According to r2SCAN+U shifted to the HSE06 gap, inverse spinel nickel gallate (P4₁22) has a long-wavelength refractive index of 1.93, an ion-clamped dielectric constant of 3.73, a n at 589 nm of 1.97, a birefringence Δn at long wavelengths of 0.001, a birefringence (λ = 589 nm) of 0.001 and an Abbe no. of 38.
At the r2SCAN+U shifted to the HSE06 gap level, Mn(HSO₄)₂ (manganese(II) hydrogen sulfate) (P2₁/c) shows a long-wavelength refractive index of 1.57, an ion-clamped dielectric constant of 2.45, a n at 589 nm of 1.58, a birefringence Δn at long wavelengths of 0.035, a birefringence (λ = 589 nm) of 0.036 and an Abbe no. of 75.
According to r2SCAN+rVV10 shifted to the HSE06 gap, K₂VSe₂S (P1̄) has a long-wavelength refractive index of 2.21, an ion-clamped dielectric constant of 4.88, a n at 589 nm of 2.54, a birefringence Δn at long wavelengths of 0.353, a birefringence (λ = 589 nm) of 0.748 and a direct absorption onset at α = 1 μm⁻¹ of 2.12 eV.
According to r2SCAN shifted to the HSE06 gap, Ba₃Mg₂Cu₂P₄ (P3̄m1) has a long-wavelength refractive index of 3.00, an ion-clamped dielectric constant of 8.99, a n at 589 nm of 3.84, a birefringence Δn at long wavelengths of 0.226, a birefringence (λ = 589 nm) of 0.604 and a direct absorption onset at α = 1 μm⁻¹ of 1.65 eV.
At the r2SCAN shifted to the HSE06 gap level, Sr₃W₂O₉ (C2/c) shows a long-wavelength refractive index of 2.11, an ion-clamped dielectric constant of 4.43, a n at 589 nm of 2.16, a birefringence Δn at long wavelengths of 0.104, a birefringence (λ = 589 nm) of 0.113 and an Abbe no. of 27.
At the r2SCAN shifted to the HSE06 gap+SOC level, AgInGeTe₄ (I4̄) shows a long-wavelength refractive index of 3.29, an ion-clamped dielectric constant of 10.8, a n at 589 nm of 3.82, a birefringence Δn at long wavelengths of 0.023, a birefringence (λ = 589 nm) of 0.149 and a direct absorption onset at α = 1 μm⁻¹ of 1.29 eV.
According to r2SCAN shifted to the HSE06 gap, NaCdP (Pnma) has a long-wavelength refractive index of 3.15, an ion-clamped dielectric constant of 9.93, a n at 589 nm of 3.60, a birefringence Δn at long wavelengths of 0.252, a birefringence (λ = 589 nm) of 0.693 and a direct absorption onset at α = 1 μm⁻¹ of 0.98 eV.
According to r2SCAN+rVV10 shifted to the HSE06 gap, NaBiCd₂Cl₈ (P2/m) has a long-wavelength refractive index of 1.94, an ion-clamped dielectric constant of 3.77, a n at 589 nm of 2.00, a birefringence Δn at long wavelengths of 0.031, a birefringence (λ = 589 nm) of 0.029 and an Abbe no. of 21.